Simulation summary

compound	case	method	remark	result
(100) silicon with a 2×1 dimer reconstruction and every dimer atom singly F-terminated	etch step (*Si)2(*SiF)SiF + ClF(g) → (*Si)(*SiF)SiF2 + *SiCl (ClF breaking the Si-Si back bond), periodic slab with a lateral area of 1.18 nm²	RPBE//r2SCAN+rVV10	r2SCAN+rVV10 missed its lab check on barriers; a lower path may exist	activation energy from the adsorbed state 0.47 eV; transition state energy E_TS referenced to the free reactants 0.65 eV; activation energy of the reverse reaction 3.52 eV; largest energy rise from any state to a later one on the reaction profile (overall barrier) 0.65 eV
hydroxylated low-quartz SiO2(0001) with 9.7 geminal Si-OH per nm²	etch step (*O)SiF3 + H2O(g) → *OH + SiF3(OH)(g) (H2O breaking the last Si-O back bond; once the site has reacted with 1 HF), lateral cell area of 1.44 nm²	r2SCAN+rVV10	this method missed its lab check on barriers	activation energy from the adsorbed state 1.28 eV; apparent activation barrier relative to the separated reactants 0.77 eV; energy barrier of the back reaction from the adsorbed products 1.15 eV; overall energy barrier, desorption included (largest energy rise from any state to any later state) 1.28 eV
otherwise clean Si0.5Ge0.5(001)(2×1) of an unrelaxed epilayer lattice-locked to silicon, −2.0% biaxial strain	reaction GeH2* → GeH* + H* (decomposition of an adsorbed fragment; the group's H moves to a surface Si atom that is two bonds from its site) bridging the two atoms of one dimer (Si and Si), 2.36 nm² slab cell	RPBE//r2SCAN+rVV10	r2SCAN+rVV10 missed its lab check on barriers; one random arrangement of the alloy	E_a 0.76 eV; reverse reaction barrier 0.90 eV
pristine (100) surface of TiN	reaction [C2H5O]* + MoCl5 → Cl* + [C2H5O]MoCl4 at a full inhibitor layer of ethanol (bound by EtOH → C2H5O* + ½ H2; 6.7 per nm²), lateral cell area: 1.78 nm²	rev-vdW-DF2//r2SCAN+rVV10	not checked against measurements; from a constrained structure, not a true saddle; the adsorbed precursor is ionized, so this holds only at about one per cell	activation barrier from the adsorbed state 2.21 eV
Ge(100)-(2×1):OH,H with one OH and one H per dimer and the OH groups aligned along one side of the row	reaction O-H* + MoO2Cl2 → O-MoO2Cl* + HCl (first ligand exchange), 1.28 nm² slab cell	HSE06-D3(BJ)//r2SCAN+rVV10 with a CCSD(T) cluster correction	r2SCAN+rVV10 missed its lab check on barriers	activation energy from the adsorbed state 0.68 eV; reverse barrier height with respect to the products in their adsorbed state 0.21 eV; overall activation energy, largest rise from any state to a later one, with desorption included 0.70 eV